formula, case, theory, mean Bader charge on Ce atoms [e], mean Bader charge on Hf atoms [e], mean Bader charge on Zr atoms [e], mean Bader charge on O atoms [e]
"Ce-substituted Pbca Hf0.5Zr0.5O2 (antipolar orthorhombic), Ce/(all cations) = 12.5%", "clamped to the polar phase's (001) plane at +2% biaxial strain, in its own lowest orientation, one quasi-random Hf14Zr14Ce4O64 cell", r2SCAN+rVV10, 2.41, 2.73, 2.69, -1.34